{"compound": "Ba3SrNi2H8", "space_group": "Amm2", "method": "r2SCAN", "electron effective mass [m_e]": 0.55}
{"compound": "RbMnCl3", "space_group": "P4/mbm", "method": "BLYP", "remark": "not the ground state", "electron effective mass [m_e]": 1.61}
{"compound": "Zn2AlNO2", "space_group": "Cmc2_1", "method": "PBEsol", "electron effective mass [m_e]": 0.25}
{"compound": "Al2Se3", "space_group": "Cmc21", "method": "LDA", "electron effective mass [m_e]": 0.48}
{"compound": "CsLiCdSe2", "space_group": "I-4m2", "method": "PBEsol", "electron effective mass [m_e]": 0.18}
{"compound": "Ir4P3N5", "space_group": "P1", "method": "N12", "remark": "doubtful: the gap is so narrow that the bands may be inverted", "electron effective mass [m_e]": 1.71}
{"compound": "Sr5N2Se2", "space_group": "C2/m", "method": "HSEsol", "electron effective mass [m_e]": 0.26}
{"compound": "YHBrI", "space_group": "P6_3mc", "method": "HISS", "electron effective mass [m_e]": 0.79}
{"compound": "InSbTe3", "space_group": "Pnma", "system": "two-dimensional crystal, 1 layer thick", "method": "rVV10", "electron effective mass [m_e]": 0.91}
{"compound": "Sr3SiO", "space_group": "Imma", "method": "MS1", "electron effective mass [m_e]": 0.17}
{"compound": "MgSn5Te6", "space_group": "C2/m", "method": "PBEsol", "remark": "doubtful: the gap is so narrow that the bands may be inverted", "electron effective mass [m_e]": 0.21}
{"compound": "Al2SnTe", "space_group": "I-42d", "method": "HSE06", "remark": "doubtful", "electron effective mass [m_e]": 0.18}
{"compound": "SeS7", "space_group": "P1", "method": "rev-vdW-DF2", "electron effective mass [m_e]": 0.67}
{"compound": "Y2Ga4ScAlN8", "space_group": "Amm2", "method": "WC", "electron effective mass [m_e]": 0.23}
{"compound": "Mg2CdZnS4", "space_group": "Cm", "method": "r2SCAN", "electron effective mass [m_e]": 0.22}
{"compound": "Ba5Pb3O8", "space_group": "I4mm", "method": "PBEsol+D3", "remark": "doubtful", "electron effective mass [m_e]": 2.69}